First-principles data

compound, symmetry, case, functional, result
infinite-layer CaCuO2, -, "+3% biaxial strain in the (100) plane, other dimensions held", SOGGA, lowest optical phonon at the zone centre (negative if imaginary) 54.25 cm⁻¹
Au2 Cl2 Cs1 I1, No. 11, -, DFT (r2SCAN), lowest optical phonon at the zone centre (negative if imaginary) -56.77 cm⁻¹; mean electronic relative permittivity 4.493; long-wavelength refractive index (mean over directions) 2.120
Co2 Nb1 Ti1, No. 225, -, hybrid DFT (HSE06), lowest optical phonon at the zone centre (negative if imaginary) 209.7 cm⁻¹
Nb1 O6 Sn1 Ta1, No. 8, +1% biaxial strain in the (001) plane, hybrid DFT (HSE06), lowest optical phonon at the zone centre (negative if imaginary) -75.06 cm⁻¹
YNi2Si2, I4/mmm, +1% biaxial strain in the (110) plane, PET-OMAD-S (machine-learned potential), lowest optical phonon at the zone centre (negative if imaginary) 131.1 cm⁻¹
Cu2 Ru1 W1, No. 40, -, SevenNet-l3i5 (machine-learned potential), lowest optical phonon at the zone centre (negative if imaginary) 55.34 cm⁻¹
Cu1 Rh1 Te4, No. 10, at 2 GPa, DFT (PBEsol), lowest optical phonon at the zone centre (negative if imaginary) 70.88 cm⁻¹
Ti2 W3, No. 166, -, EAM (force field), lowest optical phonon at the zone centre (negative if imaginary) 125.7 cm⁻¹
Cd1 Mg1 Se3 Te1 Zn2, No. 8, +1.5% shear strain between [010] and [001], DFT (PBEsol), lowest optical phonon at the zone centre (negative if imaginary) 52.26 cm⁻¹
T′-lanthanum cuprate, No. 139, -, BEEF-vdW, lowest optical phonon at the zone centre (negative if imaginary) 106.4 cm⁻¹
Ag2 Hg1 S3 Se1 Sn1, No. 8, -1% uniaxial strain along [010], DFT (PBEsol), lowest optical phonon at the zone centre (negative if imaginary) 23.97 cm⁻¹
CaSnO3, R3c, -, DFT (r2SCAN), lowest optical phonon at the zone centre (negative if imaginary) 167.1 cm⁻¹